First-principles data

baddeleyite-type HfO2, pair made of N in an interstitial position and Ta incorporated on the Hf sublattice, in its lowest form at each charge | HSE06 (remark: the pair may not be bound; not checked against measurements) | change in formation energy at a hydrostatic volume change of -1.5% (charge +2, Fermi level at the valence band top): -36 meV | change in formation energy at a hydrostatic volume change of +1.5% (charge +2, Fermi level at the valence band top): 14 meV | change in formation energy at -2% biaxial strain in the (001) plane (charge +2, Fermi level at the valence band top): -64 meV | change in formation energy at +2% biaxial strain in the (001) plane (charge +2, Fermi level at the valence band top): -9 meV | change in formation energy at -1% strain under uniaxial stress along [100] (charge +2, Fermi level at the valence band top): -68 meV | change in formation energy at +1% strain under uniaxial stress along [100] (charge +2, Fermi level at the valence band top): 68 meV
indium gallium oxide (amorphous, 3 In per 1 Ga), O atom (of a hydroxyl; neighbours In at 2.29 Å (which has 6 O), In at 2.40 Å (6 O), In at 2.44 Å (6 O); H at 0.981 Å; 0.98 Å from the defect) at interstitial H (charge +1; as a hydroxyl; nearest metals In at 2.5 Å, In at 2.7 Å, In at 2.9 Å, In at 3.2 Å and In at 3.3 Å), 1 eV broadening, energy scale calibrated to ZnO's measured peak | r2SCAN with half a core hole (remark: such values missed their lab check; a learned potential made the glass) | onset of the O K-edge absorption (where the cross-section reaches 0.25 Mb): 532.81 eV | centroid of the O K-edge absorption (over 528 to 548 eV): 539.37 eV | peak energy of the O K-edge absorption (1st of 2 peaks): 535.2 eV | peak energy of the O K-edge absorption (2nd of 2 peaks): 539.6 eV
surface reaction Si2H6(ads) → 2 SiH3(ads) on Ir(111) with 3.1 preadsorbed acetylacetonate ligands per nm², 1.61 nm² cell, acac: acetylacetonate | harmonic transition-state theory on optB88-vdW//rev-vdW-DF2 (remark: the same calculation in rev-vdW-DF2 missed its lab check on clean surfaces' barriers; it may split as it lands; the layer has a lower arrangement that the search missed; the layer rearranges into a higher form than its reference, and a lower one may exist; the search may have missed a lower arrangement of the layer; the path may rise further; only an estimate, as no saddle converged) | log10 of the forward rate constant in s⁻¹ (200 °C): 3.6 | log10 of the forward rate constant in s⁻¹ (300 °C): 4.8 | log10 of the forward rate constant in s⁻¹ (400 °C): 5.7
alpha-quartz SiO2 (space group P3221, no. 154), pair made of Cu in an interstitial position and B incorporated on the Si sublattice, net spin 1 μB at charge +1 and 0 μB at charge 0 | DD-r2SCAN (remark: such values missed their lab check) | relaxation energy (charge +1, from the geometry of charge 0): 1.33 eV | relaxation energy (charge 0, from the geometry of charge +1): 1.36 eV
gallium zinc oxide (amorphous, 1 Ga per 1 Zn), O atom (bonded to 4 Zn; 2.88 Å from the defect) at an O vacancy holding one H (charge -1; as H on metal; the missing O was bonded to 2 Ga and 2 Zn; nearest metals Ga at 1.1 Å, Ga at 1.7 Å, Zn at 2.3 Å, Zn at 2.4 Å and Zn at 3.5 Å) | r2SCAN (remark: not checked against measurements; a learned potential made the glass; metals trap two of the electrons; without the cell's charged background, about 0.2 eV higher per unit of positive charge; with the core hole its sign may differ) | initial-state O 1s binding-energy shift (relative to its element's mean in the defect-free film): -0.12 eV | initial-state O 1s binding-energy shift (relative to the same atom without the defect): 0.27 eV
initially bare InP(110), after adsorbing 2.7 I per nm², reaction 1/2 I2(g) → I(surface), 1.47 nm² cell | rev-vdW-DF2//r2SCAN+rVV10 (remark: r2SCAN+rVV10 missed its lab check on metals; a rebuilt layer, which a real surface needn't reach) | mean reaction energy (from zero up to this coverage): -1.32 eV | mean reaction energy (from 1.4 per nm² up to this coverage): -1.55 eV
β-Si3N4(0001) with 6.0 NH2 and 6.0 NH per nm², those unreacted N-H bonds that were held in place (17 per cell) around the step N-HfCl3* + N2H4 → N-HfCl2(NHNH2)* + HCl (earlier: HfCl4 binds at N-H and loses Cl as HCl), 1.5 nm² cell | finite-field PBEsol (remark: not checked against measurements; each bond is taken as a local mode) | summed infrared intensity of their stretches (before the step, field normal to the surface): 125 km/mol
Mo((CH3)3CN)2(N(CH3)2)2* → Mo((CH3)3CN)2(CH3NCH2)(N(CH3)2)* + H* on Mo(321) with 5.4 CO/nm² preadsorbed, 1.67 nm² cell | harmonic transition-state theory on rev-vdW-DF2 (remark: this method missed its lab check on clean surfaces' barriers; the barrier may be far too high, as the path may not begin at the reactant's lowest pose; may be too fast, as any rise to the separated fragments isn't counted) | log10 of the forward rate constant in s⁻¹ (200 °C): 3.6 | log10 of the forward rate constant in s⁻¹ (300 °C): 5.0 | log10 of the forward rate constant in s⁻¹ (400 °C): 6.1 | log10 of the reaction probability per collision from the gas (300 °C, if the layer doesn't block it): 0.0